With DD-PBE0 on HSE06 geometries, we obtain for a germanium–nitrogen defect pair (Ge_Zr–N_O) in monoclinic ZrO₂ (P2₁/c, No. 14) (charge 0, spin 1/2, on the O site with 3 Zr at a mean 2.09 Å, about C1 symmetry, nucleus: Zr with 6 O at 2.03 to 2.27 Å and 1 N at 2.28 Å, 2.28 Å from the atom with the most spin) (remark: this charge is never the stable one; the isotropic part lacks core polarization) a ⁹¹Zr anisotropic hyperfine coupling constant b (A∥ = a + 2b) of 0.85 MHz. With r2SCAN on HSE06 geometries, we obtain for Ta on Hf's site in HfZrO4 (Pc) (polar orthorhombic phase, Hf and Zr in alternate (001) planes, charge 0, spin 1/2, about C1 symmetry, nucleus: Zr with 7 O at 2.04 to 2.26 Å, 3.46 Å from the atom with the most spin) (remark: hardly checked against measurements for such a metal; the isotropic part lacks core polarization; in a test radical the isotropic part was over 25% off the all-electron value) a ⁹¹Zr anisotropic hyperfine coupling constant b (A∥ = a + 2b) of -0.54 MHz.